Calculated properties

rev-vdW-DF2 run on rutile VO2 in P42/mnm (remark: has imaginary modes; open d shells are described poorly without a U) finished: highest phonon frequency, without LO-TO splitting = 685 cm-1, zero-point energy = 0.061 eV/atom, vibrational entropy at 298 K per mole of formula units = 64.4 J/(mol K)
rev-vdW-DF2 run on α-Ta5Si3 in I4/mcm finished: highest phonon frequency, without LO-TO splitting = 471 cm-1, zero-point energy = 0.041 eV/atom, vibrational entropy at 298 K per mole of formula units = 229.0 J/(mol K)
rev-vdW-DF2 run on anti-NiAs-type NbN finished: highest phonon frequency, without LO-TO splitting = 646 cm-1, zero-point energy = 0.072 eV/atom, vibrational entropy at 298 K per mole of formula units = 31.1 J/(mol K)
rev-vdW-DF2 run on B2 ScZn in Pm-3m finished: highest phonon frequency, without LO-TO splitting = 242 cm-1, zero-point energy = 0.028 eV/atom, vibrational entropy at 298 K per mole of formula units = 71.3 J/(mol K)
rev-vdW-DF2 run on m-ZrO2 finished: highest phonon frequency, without LO-TO splitting = 776 cm-1, zero-point energy = 0.068 eV/atom, vibrational entropy at 298 K per mole of formula units = 53.5 J/(mol K)
rev-vdW-DF2 run on B1 HfC finished: highest phonon frequency, without LO-TO splitting = 712 cm-1, zero-point energy = 0.067 eV/atom, vibrational entropy at 298 K per mole of formula units = 40.2 J/(mol K)
rev-vdW-DF2 run on Co2Si in Pnma (remark: a lower electronic state may exist) finished: highest phonon frequency, without LO-TO splitting = 412 cm-1, zero-point energy = 0.047 eV/atom, vibrational entropy at 298 K per mole of formula units = 70.3 J/(mol K)
rev-vdW-DF2 run on RhI3 in C2/m finished: highest phonon frequency, without LO-TO splitting = 210 cm-1, zero-point energy = 0.022 eV/atom, vibrational entropy at 298 K per mole of formula units = 174.1 J/(mol K)